Calculated properties

compound & symmetry & system & theory & remark & result \\
\hline
Ag$_4$Au & - & (10$\bar{1}$1)-oriented slab, slab thickness ca. 10 Å, Miller indices {733} in the underlying cubic lattice, Li substitution at the outermost Ag positions & DFT (PBEsol) & - & workfunction 3.84 eV \\
La6Ge2Te3S & P-1 & neutral La vacancy (next to 3 Ge and 3 Te), 36-atom cell, from the pure elements & DFT (PBEsol) & - & defect formation enthalpy ΔH$_f$ 4.30 eV \\
ZrSnS3Se & Pmn21 & sheet, 1 layer & r2SCAN+D3(BJ) & - & cleaving energy 0.30 J/m2 \\
Ti3Nb3Ge4 & C2 & Sn substituting for Ge (site 2 of 3), 1 in 12 & hybrid DFT (HSE06) & - & ΔE$_{sub}$ 1.62 eV \\
Nb$_4$B$_2$SnAs & P$\bar{6}$m2 & Nb-site vanadium (site 1 of 2), on 1 of 16 sublattice sites & PBEsol+DMFT & - & largest persistent d-electron local moment in the paramagnet 0.167 μ_B; largest instantaneous d-electron local moment 1.817 μ_B \\
AlCu$_3$Nb$_2$ & P6$_3$/mmc & - & hybrid DFT (HSE06) & - & density of states N(E) averaged over approximately E$_F$ ± 0.4 eV 0.550 states/eV per atom; spin polarization near the Fermi level -45.96 %; maximum site-projected spin moment 0.701 μ_B \\
Sn$_2$TlBr$_5$ & Fmmm & Ge$_\text{Sn}$ center, on 1 of 8 sublattice sites & HSE06+SOC & doubtful: the cells may differ in a second way, such as a distortion that only some of them made, so their differences needn't come from the stated change & computed largest eigenvalue gap in the neighborhood of the Fermi level 3.258 eV; computed electronic gap between occupied and empty levels 3.258 eV \\
Zn$_3$Cd$_2$Mg$_3$Se$_8$ & Pm & Al$_\text{Zn}$ center (site 2 of 3), on 1 of 6 sublattice sites & hybrid DFT (HSE06) & doubtful: it includes the strain energy of another functional's geometry & ΔE$_{sub}$ 1.12 eV \\